Formula	Space group	Functional	Remark	Result
CoMnO₂F₂	Cmmm	HSE06	not the ground state; doubtful	calculated E_gap 0.8 eV
Zr2MoGe6	C222	PBEsol	-	bulk modulus B 139 GPa